amorphous In-Ga-Zn-O (In:Ga:Zn = 5:1:6), 19 O atoms (those within 4 Å of the defect) at an O vacancy with one H 2.6 Å away (charge -1; as H on metal; the missing O was bonded to 2 In and 2 Zn; the metals nearest to the vacant site are In at 1.6 Å, In at 1.9 Å, Zn at 2.6 Å, Zn at 2.7 Å and Zn at 2.9 Å) | r2SCAN (remark: not checked against measurements; a learned potential made the glass; it may ionize in a larger cell; metals trap two of the electrons, and in HSE06 such forms are almost never as stable as charge +1; without the cell's charged background, about 0.2 eV higher per unit of positive charge) | average initial-state O 1s BE shift vs. the same atoms in the defect-free cell -0.17 eV
zircon (ZrSiO4), P_Si-P_Si pair, charge 0, Cs symmetry, local vibrational mode: the only one | HSE06 at r2SCAN's lattice (remark: its lab check passed, but had no case like this; the structure may be metastable in r2SCAN; may lie within the host's longitudinal optical band) | harmonic vibrational wavenumber 1134 1/cm
Mo3Al in Pm-3n, Be on Mo's site | optB86b-vdW on r2SCAN geometries (remark: not checked against measurements) | dissolution energy of Be with elemental bulk Be and Mo as reference states 1.67 eV
gas-phase reaction CH2CCHNH2 → CH2CCNH + H2 | r2SCAN-D4//PBE0-D3(BJ) (remark: not checked against measurements) | enthalpy change for the reaction at 298 K 128.0 kJ mol⁻¹
cubic niobium (Nb) in Im-3m, Nb-site Cr at the energy barrier top for 1/2[1-11] shear on (110) | r2SCAN | chromium Bader net charge at the nearest site to the fault plane -0.24 e | distance between chromium and its closest atom, for Cr on the site nearest the fault plane 2.758 Å | Bader charge on Cr in the bulk-like region far from the fault -0.20 e | distance between Cr and its closest neighboring atom, far from the fault 2.842 Å | relaxation volume far from the fault -3.8 Å3
cubic barium fluoride (BaF2) in Fm-3m, fluorite structure, (111)[11-2] shear, other stress components relaxed | r2SCAN (remark: past the peak, where the crystal may have given way; past the first instability in r2SCAN) | elastic strain energy per atom at a shear strain of 35.9% 212.0 meV per atom
aluminum nitride (AlN), Ca_Al-Ti_Al pair, spin-1/2 center with charge +1 and roughly C1 symmetry | DD-PBE0 on HSE06 geometries | total spin-up minus spin-down population of the Al atoms 0.00 electrons | total spin-up minus spin-down population of the Ca atoms 0.05 electrons | total spin-up minus spin-down population of the N atoms 0.96 electrons | total spin-up minus spin-down population of the Ti atoms 0.00 electrons
hydroxylated hexagonal La2O3(0001), with 10.0 OH per nm², band of the O-H stretch of weakly hydrogen-bonded OH bonded to three La (the lower in wavenumber of 2 such; one mode per cell) at the reacting site before the step O-H* + O-HfCl3* → (O)2HfCl2* + HCl (earlier: HfCl4 binds at O-H and loses Cl as HCl), 1.2 nm² cell | r2SCAN+rVV10 (remark: one of several forms of this termination) | average length of the stretching bonds 0.969 Å | Cartesian spring constant between the bonded atoms along the internuclear axis 46.7 eV/Å² | hydrogen-bonding distance r(H···Cl) 2.49 Å
a-SnO2, reaction Sn-O + H2O → Sn-OH + H-O of one molecule with one Sn-O bond, on average for 3 bonds taken as representative | rev-vdW-DF2 on r2SCAN+rVV10 geometries (remark: barely checked against measurements; a learned potential made the glass; probably about 0.2 eV too low, to judge by coupled cluster on molecules; the search is unsure in glasses with a metal; many such bonds gave no path; at some sites the attacked bond doesn't fully break; at some sites it includes a lasting rearrangement of the glass) | energy of the transition state with respect to the separated reactants (free molecule and glass) 2.09 eV
Al3Ir in P63/mmc, free-standing 0.46 nm thick (10-10) film, 4 atomic layers, both faces Al-terminated, 300 K, current along [1-210], by projection on atomic spheres | r2SCAN (remark: partly reconstructed from the ideal cut) | relative contribution of atomic layer 1 from the top (aluminum) to the ballistic conductance 12.4 % | G_layer/G_total (ballistic, layer 2 from the top, Al/Ir) 37.6 %
SiMe3(NMe2) adsorbed on GaN(0001), with three F for every four top Ga atoms, 0.95 intact molecules per nm² | HSE06-D3//r2SCAN+rVV10 (remark: not checked against measurements; the slab has an unscreened polarization field; a bond of the surface opens) | E_ads (negative for stable adsorption) -2.06 eV
gaseous YCp2(SiH3), name: bis(cyclopentadienyl)(silyl)yttrium | r2SCAN-D4//ωB97X-D3(BJ) (remark: not checked against measurements) | VIE 7.44 eV | adiabatic IP (cation undergoes rearrangement) 6.80 eV | vertical electron affinity 0.58 eV | adiabatic electron affinity 0.76 eV | vertical detachment energy of the anion 0.77 eV